| Compound | Symmetry | Method | Remark | Result |
|---|---|---|---|---|
| rhombohedral Mn2TiRuO6 | R3 | r2SCAN+U | - | highest magnetic moment on any atom 4.04 μ_B; magnetization 0.85 T; energy gain of the FM state over the most stable alternative spin configuration 23.8 meV per magnetic atom |
| orthorhombic K2IrClF5 | Cmcm | r²SCAN | - | highest magnetic moment on any atom 0.47 μ_B; magnetization 0.00 T; energy gain of the FM state over the most stable alternative spin configuration -15 meV per magnetic atom |
| perovskite KVF3 | - | r2SCAN+U+rVV10 | - | highest magnetic moment on any atom 2.24 μ_B; magnetization 0.00 T; energy gain of the FM state over the most stable alternative spin configuration -39 meV per magnetic atom |
| Li2MnSiO4 | P1 | r2SCAN+U | - | highest magnetic moment on any atom 4.04 μ_B; energy gain of the FM state over the most stable alternative spin configuration -51 meV per magnetic atom |
| ReTcCoP | I-4 | r²SCAN | the magnetic order is undecided | highest magnetic moment on any atom 0.72 μ_B; magnetization 0.00 T; absolute spin polarisation at the Fermi level 0.0 %; energy gain of the FM state over the most stable alternative spin configuration -2 meV per magnetic atom |
| Gd2LuNi3Pb3 | Amm2 | r²SCAN | - | highest magnetic moment on any atom 7.09 μ_B; magnetization 0.90 T; absolute spin polarisation at the Fermi level 7 %; energy gain of the FM state over the most stable alternative spin configuration 0.0 meV per magnetic atom |
| tetragonal MgCo2NiC | P4/mmm | r²SCAN | - | highest magnetic moment on any atom 1.35 μ_B; magnetization 0.00 T; absolute spin polarisation at the Fermi level 0.0 %; energy gain of the FM state over the most stable alternative spin configuration -27 meV per magnetic atom |
| KPuO2(CO3) | P63/mmc | r²SCAN | - | highest magnetic moment on any atom 2.42 μ_B; magnetization 0.00 T; energy gain of the FM state over the most stable alternative spin configuration -1 meV per magnetic atom |
| triclinic LiVO(PO4) | P1 | r2SCAN+U | - | highest magnetic moment on any atom 0.74 μ_B; magnetization 0.00 T; energy gain of the FM state over the most stable alternative spin configuration -1 meV per magnetic atom |
| tetragonal Mn2VF6 | P4_2/mnm | r²SCAN | - | highest magnetic moment on any atom 4.23 μ_B; magnetization 0.00 T; energy gain of the FM state over the most stable alternative spin configuration -21 meV per magnetic atom |
| monoclinic Co3FeO4(OH)4 | Cm | r²SCAN | - | highest magnetic moment on any atom 3.76 μ_B; magnetization 0.50 T; energy gain of the FM state over the most stable alternative spin configuration 20 meV per magnetic atom |
| K2CuFeF6 | Fm-3m | r²SCAN | - | highest magnetic moment on any atom 3.87 μ_B; magnetization 0.00 T; energy gain of the FM state over the most stable alternative spin configuration -10 meV per magnetic atom |
| vacancy-ordered double perovskite Cs2WCl6 | Fm-3m | PBE | - | highest magnetic moment on any atom 1.16 μ_B; magnetization 0.08 T; absolute spin polarisation at the Fermi level 100 %; energy gain of the FM state over the most stable alternative spin configuration 20 meV per magnetic atom |
| tetragonal MnFeO2 | P4/mmm | r2SCAN+U | - | highest magnetic moment on any atom 4.21 μ_B; magnetization 0.00 T; energy gain of the FM state over the most stable alternative spin configuration -58.5 meV per magnetic atom |
| La2FeGa6 | Fm-3m | r²SCAN | - | highest magnetic moment on any atom 2.78 μ_B; magnetization 0.17 T; absolute spin polarisation at the Fermi level 14 %; energy gain of the FM state over the most stable alternative spin configuration 70 meV per magnetic atom |
| tetragonal Gd2Pd2Pb | P4/mbm | r²SCAN | - | highest magnetic moment on any atom 7.07 μ_B; magnetization 0.00 T; absolute spin polarisation at the Fermi level 0.0 %; energy gain of the FM state over the most stable alternative spin configuration -3 meV per magnetic atom |
| V2W2GeC3 | P-6m2 | r²SCAN | the magnetic order is undecided | highest magnetic moment on any atom 0.46 μ_B; magnetization 0.00 T; absolute spin polarisation at the Fermi level 0.0 %; energy gain of the FM state over the most stable alternative spin configuration -2 meV per magnetic atom |
| rhombohedral FeCrRh2O6 | R3 | r2SCAN+U | - | highest magnetic moment on any atom 3.88 μ_B; magnetization 0.23 T; energy gain of the FM state over the most stable alternative spin configuration -15 meV per magnetic atom |
| triclinic Na5Cu4O9 | P-1 | r²SCAN | the magnetic order is undecided | highest magnetic moment on any atom 0.59 μ_B; magnetization 0.18 T; energy gain of the FM state over the most stable alternative spin configuration 0.0 meV per magnetic atom |
| La4CuMn3O12 | P-1 | r²SCAN | - | highest magnetic moment on any atom 3.24 μ_B; magnetization 0.49 T; absolute spin polarisation at the Fermi level 100 %; energy gain of the FM state over the most stable alternative spin configuration -31 meV per magnetic atom |
| ScRuZn6 | Fm-3m | PBE | - | highest magnetic moment on any atom 0.40 μ_B; magnetization 0.11 T; absolute spin polarisation at the Fermi level 0.0 %; energy gain of the FM state over the most stable alternative spin configuration 24 meV per magnetic atom |
| hexagonal ordered WI1.5Cl1.5 | P-62m | r2SCAN+U+rVV10 | - | highest magnetic moment on any atom 1.86 μ_B; magnetization 0.00 T |
| cubic Ti6ZnGe | Fm-3m | r²SCAN | - | highest magnetic moment on any atom 0.43 μ_B; magnetization 0.00 T; absolute spin polarisation at the Fermi level 0.0 %; energy gain of the FM state over the most stable alternative spin configuration -5 meV per magnetic atom |
| CsMnF2 | P4/mmm | r2SCAN+U | - | highest magnetic moment on any atom 4.37 μ_B; magnetization 0.00 T; energy gain of the FM state over the most stable alternative spin configuration -43.1 meV per magnetic atom |